Computed values

DFT (PBEsol) run on monoclinic HfO2, C replacing Hf, neutral, C relaxed off the site, like an interstitial beside a vacancy finished: distance from C to O (the 7th nearest O among the neighbors of C and of its starting site) = 3.27 Å, stretching force constant between C and O (the 7th nearest O among the neighbors of C and of its starting site) = -0.6 eV/Å², distance from C to O (the 8th nearest O among the neighbors of C and of its starting site) = 3.30 Å, stretching force constant between C and O (the 8th nearest O among the neighbors of C and of its starting site) = -0.6 eV/Å²